DFT results

[r2SCAN] TiGeSi (Cmcm, #63): plasma frequency ωp = 3.0 eV, ⟨v_F²⟩^(1/2) = 0.48 ×10⁶ m/s, ω_log = 27 meV, λ-weighted rms phonon frequency √⟨ω²⟩ = 32 meV, electron-phonon coupling constant λ times mean square phonon energy = 180 meV², λ-weighted median phonon energy = 33 meV
[r2SCAN] TbNi4Si (Cmmm, #65): phonon energy at 50% accumulation of the 77 K electrical resistivity = 17 meV
[r2SCAN] InGa2F9 (P321, #150), at 600 K: κph ∥ a = 1.8 W/(m·K), b-axis lattice thermal conductivity = 1.8 W/(m·K), lattice thermal conductivity κl in the c direction = 3.0 W/(m·K)
[HSE06 + spin-orbit coupling] MgO (Fm-3m), electrons: absolute Seebeck coefficient S(T = 900 K) at doping level N = 1e+18 cm⁻³ = -505 μV K⁻¹, absolute Seebeck coefficient S(T = 900 K) at doping level N = 1e+19 cm⁻³ = -309 μV K⁻¹, absolute Seebeck coefficient S(T = 900 K) at doping level N = 1e+20 cm⁻³ = -133 μV K⁻¹
[r2SCAN] orthorhombic Sm2TiO5, at 600 K: 50% quantile of the κL-weighted phonon frequency distribution = 49 cm^-1, 90% quantile of the κL-weighted phonon frequency distribution = 185 cm^-1
[r2SCAN] NaLiNb2O4 (P-3m1), at 600 K: median phonon group velocity (heat-carrying modes, minimum-κ direction) = 3.3 km/s, τ_median of heat carriers along the axis of smallest κ = 6.2 ps
[r2SCAN+rVV10] Ba6TeSe5 (C2/m, #12) (remark: without LO-TO splitting): highest Γ-point phonon frequency = 136 cm^-1
[r2SCAN] SrZn2P2 (P-3m1, #164): vib. free energy (50 K) = 34 meV/atom, vib. free energy (100 K) = 30 meV/atom, vib. free energy (200 K) = 13 meV/atom, vib. free energy (298 K) = -16 meV/atom, vib. free energy (600 K) = -145 meV/atom, vib. free energy (1000 K) = -375 meV/atom